* RaSb<sub>2</sub>Sr<sub>2</sub> in P-3m1: r2SCAN+rVV10 electron density of states mass 1.3 m_e, effective density of conduction states at 300 K 3.9e+19 per cm³, distance to the next conduction band 0.96 eV, hole mass 1.4 m_e, hole density of states mass 3.0 m_e, effective density of valence states at 300 K 1.3e+20 per cm³
* EuGeO<sub>8</sub>P<sub>2</sub> in C2/m: r²SCAN electron density of states mass 0.38 m_e, effective density of conduction states at 300 K 5.8e+18 per cm³, distance to the next conduction band of its spin 1.54 eV, distance to the conduction bottom of the other spin 0.11 eV, hole density of states mass 38 m_e, effective density of valence states at 300 K 6e+21 per cm³
* Am<sub>2</sub>K<sub>2</sub>O<sub>7</sub>Ra in I4/mmm: r²SCAN electron density of states mass 21 m_e, effective density of conduction states at 300 K 2.5e+21 per cm³, distance to the next conduction band of its spin 0.00 eV, hole mass 8.3 m_e, hole density of states mass 10 m_e, effective density of valence states at 300 K 8.4e+20 per cm³
* C<sub>5</sub>H<sub>5</sub>CuN<sub>3</sub>O<sub>5</sub> in Pnma: r2SCAN+rVV10 electron density of states mass 19 m_e, effective density of conduction states at 300 K 2.1e+21 per cm³, distance to the next conduction band of its spin 0.00 eV, hole mass 31 m_e, hole mass within layers 23 m_e, hole density of states mass 16 m_e
* Li2NpHfO6 in P21/c: r²SCAN electron density of states mass 7.9 m_e, effective density of conduction states at 300 K 5.5e+20 per cm³, distance to the next conduction band of its spin 0.00 eV, hole density of states mass 42 m_e, effective density of valence states at 300 K 6.8e+21 per cm³, distance to the next valence band of its spin 0.00 eV
* I<sub>3</sub>N<sub>2</sub>PSr<sub>6</sub> in C2/m: r2SCAN+rVV10 electron density of states mass 1.3 m_e, effective density of conduction states at 300 K 3.8e+19 per cm³, distance to the next conduction band 0.31 eV, hole mass 9.3 m_e, hole density of states mass 12 m_e, effective density of valence states at 300 K 1e+21 per cm³
* CsRb(N3)2 in I422: r²SCAN electron density of states mass 1.5 m_e, effective density of conduction states at 300 K 4.6e+19 per cm³, distance to the next conduction band 0.07 eV, hole mass 4.1 m_e, hole density of states mass 5.1 m_e, effective density of valence states at 300 K 2.9e+20 per cm³
* potassium tetrachlorogallate in Pnma: r2SCAN+rVV10 electron density of states mass 0.59 m_e, effective density of conduction states at 300 K 1.1e+19 per cm³, distance to the next conduction band 0.23 eV, hole mass 5.6 m_e, hole density of states mass 11 m_e, effective density of valence states at 300 K 8.6e+20 per cm³